First-principles data

IrCo2Al4 (Cmmm)
functional: MACE-MPA-0 (machine-learned potential)
formation energy: -0.64 eV/atom

Cr4Co3IrC2 (Cm)
functional: SevenNet-l3i5 (machine-learned potential)
formation energy: -0.04 eV/atom

hexagonal ScAgAl (P-62c)
functional: r²SCAN+D3(BJ)-ATM
formation energy: -0.39 eV/atom

monoclinic ordered Ba0.75Sr0.25CaSn (Pm)
functional: hybrid DFT (HSE06)
formation energy: -0.76 eV/atom

orthorhombic AuCu3In (Imma)
functional: hybrid DFT (HSE06)
remark: doubtful: it includes the strain energy of another functional's geometry
formation energy: -0.09 eV/atom

monoclinic MgBe2Te3 (Cc)
functional: PET-OMat-S+D3(BJ) (machine-learned potential)
formation energy: -0.44 eV/atom

monoclinic Al4Se3S2 (C2/m)
functional: AM05
remark: doubtful: it includes the strain energy of another functional's geometry
formation energy: -0.69 eV/atom

Ta6W5Co (Immm)
functional: r²SCAN+rVV10
formation energy: -0.07 eV/atom

monoclinic ordered Mo2.5W0.5Ir2Ni (Cm)
functional: DFT (PBEsol)
formation energy: -0.07 eV/atom

Al3In5O12 (Imm2)
functional: DFT (PBEsol)
formation energy: -1.97 eV/atom

Y2RhSi3 (P63/mmc)
functional: r²SCAN+SOC
formation energy: -1.01 eV/atom

trigonal Zr3VIn2C2 (P3m1)
functional: MACE-MPA-0 (machine-learned potential)
formation energy: -0.60 eV/atom

tetragonal NaAgZnSnS4 (I-4)
functional: MS-PBEl
formation energy: -0.55 eV/atom

tetragonal ordered AuIn0.5Al0.5Te2 (I-42m)
functional: DFT (PBEsol)
formation energy: -0.19 eV/atom

orthorhombic Nb2Co3Ag (Ama2)
functional: DFT (PBEsol)
formation energy: 0.10 eV/atom

HfScZr6Sb4P4 (Cm)
functional: BEEF-vdW
remark: doubtful: it includes the strain energy of another functional's geometry
formation energy: -1.09 eV/atom